Calculated properties

bare Ru(0001) as against amorphous HfO2 with 6.7 × 10¹⁴ OH/cm², initial uptake of tetrakis(dimethylamido)hafnium after the inhibitor thiophene (100 Pa; a layer with a one-molecule gap in each cell wherever it stays), 10 Pa precursor partial pressure; transition-state theory on r2SCAN+rVV10 (no better than guessing on published processes) (remark: this method missed its lab check on sticking probabilities; first steps on ideal surfaces, not a film's selectivity; one patch of a glass that a learned potential made; this approach missed its lab check on selectivity; uptake on Ru(0001) may be too high); log10(R_Ru(0001)/R_HfO2) for uptake at 150 °C 0.0; log10(R_Ru(0001)/R_HfO2) for uptake at 250 °C 0.0; log10(R_Ru(0001)/R_HfO2) for uptake at 350 °C -0.2
InP (F-43m) with Be on 3.12% of the In sites (6.1×10²⁰ cm⁻³), periodic array of neutral dopants, at the undoped r2SCAN+rVV10 lattice, no spin-orbit coupling; DFT-r2SCAN (remark: not checked against measurements); Fermi level depth below the valence band maximum (undoped host, rigid-band approximation, same hole concentration) 0.175 eV; density of states at the Fermi energy for a rigid-band model of the pristine host with equal hole density 5.3e+21 per eV per cm³
5-layer stack of WSe2 in AbA CaC BcB AbA BaB stacking, stacking order: bottom → top, anions: uppercase; optB86b-vdW (remark: not checked against measurements); Δz between the facing atomic planes of layers 1 and 2 (bottom layer = 1) 3.198 Å; Δz between the facing atomic planes of layers 2 and 3 (bottom layer = 1) 3.197 Å; Δz between the facing atomic planes of layers 3 and 4 (bottom layer = 1) 3.198 Å; Δz between the facing atomic planes of layers 4 and 5 (bottom layer = 1) 3.188 Å
Ru(0001) (clean surface), Hf atom (bonded to 3 N and 5 C) of intact adsorbed HfCp(NMe2)3, adsorbate coverage of 0.99 per nm²; r2SCAN ΔSCF on r2SCAN+rVV10 geometries (remark: not checked against measurements; less sure for a transition metal in a compound); core-level Hf 4f7/2 binding-energy shift (relative to Hf bonded to 3 N and 5 C in gaseous HfCp(NMe2)3, after adding the adsorbate-free surface's work function) 0.46 eV; initial-state part of the Hf 4f7/2 shift (relative to Hf bonded to 3 N and 5 C in gaseous HfCp(NMe2)3, after adding the adsorbate-free surface's work function) 2.86 eV; final-state (screening) part of the Hf 4f7/2 shift (relative to Hf bonded to 3 N and 5 C in gaseous HfCp(NMe2)3, after adding the adsorbate-free surface's work function) -2.40 eV
formation of RhO* and hfac* from RhO(hfac)* on the Rh(211) substrate, hfac: hexafluoroacetylacetonate; rev-vdW-DF2 (remark: this method missed its lab check; the barrier may be too low, as DFT didn't follow the whole path; the saddle is mainly another motion than the bond's breaking); energy barrier for the surface reaction from the adsorbed initial state 0.66 eV
pair of neutral Si and Cs atoms in vacuum, pair energy minus the sum of the isolated-atom energies, lowest state found; scalar-relativistic r2SCAN (remark: not checked against measurements); interaction energy ΔE_int at 0.6 Å 842.4 eV; interaction energy ΔE_int at 0.7 Å 513.7 eV; interaction energy ΔE_int at 0.8 Å 324.1 eV; interaction energy ΔE_int at 0.9 Å 215.8 eV; interaction energy ΔE_int at 1 Å 149.9 eV; interaction energy ΔE_int at 1.1 Å 106.5 eV
V_O–2H complex near the interface of a-Al2O3 on a-InGaZn4O7, within non-crystalline Al2O3, 1.9 Å from interface no. 1; DFT-r2SCAN (remark: one site in one model; shallow levels aren't counted; the passivant doesn't stay bonded at the defect; its depth differs with its charge); stable charge state q for any E_F in the a-InGaZn4O7 gap 4 e
c-C(CH3)CH2CH2CHCH/Pt(111); r2SCAN+rVV10//rev-vdW-DF2 (remark: the same calculation in rev-vdW-DF2 missed its lab check); formation energy referenced to gas-phase CH4 and H2 4.21 eV
4H-SiC (P63mc), pair made of a carbon-on-silicon antisite defect and a vacancy on the silicon sublattice, 4H polytype, charge -2, spin 1, on the hexagonal site of Si and the quasi-cubic site of Si, about C1 symmetry, nucleus: C with 4 C at 1.57 to 1.69 Å, part of the defect, 1.57 Å from the atom with the most spin; DFT-HSE06; smallest-magnitude principal value of the ¹³C hyperfine tensor -14.3 MHz; principal ¹³C hyperfine coupling constant of intermediate magnitude -15.5 MHz; largest-magnitude principal value of the ¹³C hyperfine tensor -15.6 MHz; core spin-polarisation contribution to the ¹³C Fermi contact term 2.02 MHz
amorphous SiO2 with 4.1 OH/nm², reaction O-[C4H12NSi]* + HfCpCl3 → O-Hf(C5H5)Cl2* + [C4H12NSi]Cl (HfCpCl3 = trichloro(cyclopentadienyl)hafnium) at a full inhibitor layer of bis(dimethylamino)dimethylsilane (bound by SiMe2(NMe2)2 + H* → SiC4H12N* + C2H7N; 2.1 per nm²), less one molecule per cell,, slab cell with a surface area of 1.45 nm²; ωB97M-V//r2SCAN+rVV10 (remark: not checked against measurements; one patch of a glass that a learned potential made; the reference layer relaxed to a lower form; the slab has a lower form); E_TS relative to the separated reactants 0.81 eV; surface reaction barrier starting from the adsorbed state 1.61 eV; adsorbed-product state energy with respect to the isolated reactants -0.11 eV; ΔE, separated reactants → separated products 0.23 eV
gas-phase reaction Ir(thd)3 → Ir(thd)2 + thd, thd: 2,2,6,6-tetramethyl-3,5-heptanedionato; a collision-limit estimate on ωB97M-V//PBE0-D3(BJ) (remark: not checked against measurements); log₁₀ of the upper-bound high-pressure-limit rate coefficient in s⁻¹ at 200 °C -14.5; log₁₀ of the upper-bound high-pressure-limit rate coefficient in s⁻¹ at 300 °C -7.9; log₁₀ of the upper-bound high-pressure-limit rate coefficient in s⁻¹ at 400 °C -3.3
otherwise H-covered silicon(001)-2×1, strained by +1.5% in-plane, reaction Cl* + H* → HCl(g) (recombinative desorption; both atoms leave one Si atom) with both atoms from the first of two neighbouring top atoms that aren't dimerised (SiH-Cl and SiH-H), lateral cell area of 2.44 nm²; HSE06-D3(BJ)//r2SCAN+rVV10 (remark: not checked against measurements); net reaction energy to the desorbed, separated products 2.50 eV; pre-desorption reaction energy (to adsorbed products) 2.18 eV; E_des (product) 0.32 eV
NiSi (Pnma), free-standing wire, 0.74 nm across and running along [001],, 20 atoms per unit cell, composition Ni10Si10; DFT-r2SCAN; fractional coordination loss 1 − ⟨Z⟩/Z_bulk of the ideal cut (neighbors within 2.72 Å) 31 %; proportion of under-coordinated atoms in the unrelaxed, as-cut geometry 80 %
bare W(110) slab, Hf(NO3)4 adsorbed on a full inhibitor layer of acetic acid (bound by AcOH → C2H3O2* + ½ H2; 7.4 per nm²), less one molecule per cell,, slab cell with a surface area of 1.48 nm²; rev-vdW-DF2//r2SCAN+rVV10 (remark: not checked against measurements; the adsorbed precursor is ionized, so this holds only at about one per cell); molecular ΔE_ads (negative for binding) -1.04 eV
NbAs (I41md), unsupported 1.18-nm-thick nanosheet with (001) faces, made, 8 atomic layers thick, inequivalent surfaces, Nb-terminated top covered by an ordered fluorine overlayer at 8.3 atoms nm⁻²; PBEsol on rescaled r2SCAN geometries (remark: not checked against measurements); E_ads per F atom (vs. ½ F2, negative = exothermic, ZPE excluded) -4.55 eV
GaN (wurtzite), Ca content 4.17% and Zr content 4.17% of cation sites, stress-free, single Ga44Ca2Zr2N48 special quasirandom structure, collective polarization reversal through the hexagonal-BN-like intermediate; DFT-r2SCAN (remark: the same calculation in r2SCAN+rVV10 missed its lab check; real films switch at far lower fields); forward intrinsic coercive field (maximum-slope estimate from the switching path) 35.3 MV/cm; theoretical intrinsic coercivity from the steepest slope of the polarization-reversal path, backward 34.2 MV/cm
alpha-quartz GeO2 (P3121), chromium substituting for germanium; DFT-HSE06 (remark: less sure for a partly filled d or f shell; the host's gap may be too narrow; this method missed its lab check); trap level E_t − E_v (2+/+) 0.92 eV; trap depth E_c − E_t (2+/+) 4.94 eV; trap level E_t − E_v (+/0) 2.12 eV; trap depth E_c − E_t (+/0) 3.74 eV; trap level E_t − E_v (0/−) 4.72 eV; trap depth E_c − E_t (0/−) 1.14 eV
aqueous oxidation of the Ge-Si bond of GeH-Si at a corner of a ten-atom cage cut from silicon and capped with H, as on a (111) face, with Si elsewhere (a cluster model of SiGe) by peracetic acid, stepwise oxidation mechanism, 3 additional explicit waters, etchant concentration 1 mol/L; PBE0-D3(BJ)/SMD//B3LYP-D4 (remark: this method missed its lab check; ωB97M-V's barriers for Ge and SiGe are far above those from measured etch rates); activation free energy at 25 °C (largest rise from the reactants or any earlier minimum) 99.9 kJ/mol; common logarithm of the transition-state theory (TST) rate per bond per second in 1 molar etchant at 25 °C -4.7
ZrSi (Cmcm), stoichiometric crystal; RPBE + transition-state theory with r2SCAN vibrations (remark: the same calculation in r2SCAN missed its lab check on diffusion in compounds; a lower path may exist); activation energy for net-transport (not tracer) diffusion of Zr along the a axis at 300 °C 5.27 eV; log₁₀ of the a-axis Zr diffusivity for net mass transport (not the tracer diffusivity) in cm²/s at 100 °C -71.4; log₁₀ of the a-axis Zr diffusivity for net mass transport (not the tracer diffusivity) in cm²/s at 300 °C -46.5; log₁₀ of the a-axis Zr diffusivity for net mass transport (not the tracer diffusivity) in cm²/s at 400 °C -39.6
zinc-blende BN, antimony substituting for boron, 1E20 defects/cc, defect charge +2, free-carrier scattering off; HSE06 (partly with r2SCAN force constants) + T-matrix and Boltzmann transport (remark: the same calculation in r2SCAN missed its lab check on dopants that give free carriers; the defect's scattering is probably a little low; from a small supercell, whose images affect the defect strongly); average phonon-defect relaxation rate 1/τ at 3 THz, force-constant change only 0.16 ns⁻¹; average phonon-defect relaxation rate 1/τ at 4 THz, force-constant change only 0.52 ns⁻¹; average phonon-defect relaxation rate 1/τ at 6 THz, force-constant change only 3.2 ns⁻¹; average phonon-defect relaxation rate 1/τ at 8 THz, force-constant change only 14 ns⁻¹; average phonon-defect relaxation rate 1/τ at 12 THz, force-constant change only 150 ns⁻¹; average phonon-defect relaxation rate 1/τ at 16 THz, force-constant change only 130 ns⁻¹
monoclinic ZrO2 (P21/c), pair made of tantalum substituting for zirconium and interstitial hydrogen, charge 0, C1 symmetry, local vibrational mode: the 2nd highest of 3; PBEsol at r2SCAN's lattice; harmonic vibrational wavenumber 1208 cm-1
clean (110)-oriented RuAl surface, surface Al atom (bonded to 6 Ru and 3 Al, and to F of the adsorbate; level with the adsorbate-free surface's top heavy atom) beside reacted ClF3 (split into Cl (on Al and Ru), F (on Al and Ru) and 2 × F (on Al)), adsorbate coverage of 1.00 per nm²; r2SCAN ΔSCF on r2SCAN+rVV10 geometries (remark: its lab check passed, but had no case like this; its calibration, in a metal, may not carry over; other products may be lower); Fermi-referenced Al 2p3/2 XPS binding energy calibrated to a single measured peak 72.28 eV
amorphous InGaZnO4 generated with a cooling rate of 270 K/ps, In atom (bonded to 5 O; 3.66 Å from the defect) at interstitial H (charge -1; as H on metal; nearest metals Zn at 1.7 Å, In at 2.0 Å, Zn at 2.1 Å, Ga at 2.7 Å and Ga at 3.4 Å); LAK on r2SCAN geometries (remark: such values missed their lab check, which had only other elements; a learned potential made the glass; usually not the lowest form at this charge); ¹¹⁵In NMR quadrupolar coupling parameter C_Q -249 MHz
Al_Hf–V_O complex at the 180° (010) domain wall in orthorhombic Pca2_1 Hf0.5Zr0.5O2, unchanged tetragonal pattern, no offset of the polar layers, alternating (001) cation layers, defect complex of charge +1 at (0, 0, 0) and (0.25, -0.25, 0.25) in the nonpolar parent's unit cell, 3-coordinated O site, one complex per 53 Å² of domain wall, wall propagating by O shifts within the same cation tetrahedron; HSE06 on r2SCAN+rVV10 geometries (remark: not checked against measurements); DW migration barrier, defect-free, same wall area 0.145 eV
adsorbate-free Si(001)-(2×1), reaction SiH4(g) → SiH3* + H* (dissociative adsorption; SiH3 goes to the Ge atom and H to the Si atom) at neighbouring atoms of two dimers in one row (bare Si and bare Ge), lateral cell area of 2.36 nm²; RPBE//r2SCAN+rVV10 (remark: not checked against measurements; a state with two lone dangling bonds may have a lower, spin-polarized form); ΔE_rxn from the separated reactants to the product -1.00 eV
Al(N(CH3)2)Cl2 adsorbed on Al/Ni-terminated NiAl(110); rev-vdW-DF2; maximum Al–Cl bond distance in the adsorbate 2.28 Å
InP (F-43m), titanium replacing indium at the intrinsic stacking fault on the (111) plane, net charge +1 e; PBEsol on rescaled r2SCAN geometries (VASP) (remark: not checked against measurements; uncertain by about 0.005 eV from the potential step across the fault); dopant segregation energy at the site closest to the fault plane, taken from the side of the polar fault with the lower dopant energy, negative values meaning segregation is favored -0.036 eV
reaction SiH2SiH2* → 2 SiH2* on Si-terminated hexagonal MoSi2(10-11); RPBE//rev-vdW-DF2 (remark: not checked against measurements); reaction energy at infinite separation of the adsorbed species -0.35 eV
GaN (wurtzite), Mg content 4.17% and Ta content 2.08% of cation sites, relaxed lattice parameters and positions (zero stress), one Ga45Mg2TaN48 SQS, no configurational averaging; r2SCAN+rVV10; cell volume normalized per cation site 22.85 Å^3; lattice parameter ratio c/a 1.624; ū (cell-averaged internal parameter) 0.3774
the reaction SiH3SiH2* → SiH3* + SiH2* on Cu(111); optB88-vdW//rev-vdW-DF2 (remark: the same calculation in rev-vdW-DF2 missed its lab check); energy barrier for the surface reaction from the adsorbed initial state 0.15 eV
amorphous SiBCN network in which 8% of the atoms are hydrogen (simulation cell Si28B24N54C8H10), one HF molecule, lowest-energy interstitial site of one cell, centre 2.51 Å from the nearest pristine host atom, shortest contact with the host H···N 1.53 Å; r2SCAN+rVV10 (remark: not checked against measurements; the glass is a bond-switching model; for the intact gas, which may also react with the glass); binding energy of the dissolved species in the host (free gas as zero, negative if bound) -0.91 eV; zero-point energy correction to the solution energy 0.05 eV
Ta (Im-3m), in tension along [100], other stresses relaxed; DFT-PBEsol; Cauchy stress at 15% tensile strain 14.8 GPa; Cauchy stress at 16.7% tensile strain 15.1 GPa; Cauchy stress at 17.5% tensile strain 15.1 GPa; Cauchy stress at 18.8% tensile strain 14.6 GPa; Cauchy stress at 20% tensile strain 13.6 GPa